DFT results

We ran r2SCAN on fluorite CaF2(311) surface (11.5-Å-thick slab) and found that its ionization potential is 7.6 eV. When CaF2 (Fm-3m) is measured, the ionisation energy is 11.96 eV (printed as work function, counted from valence band top).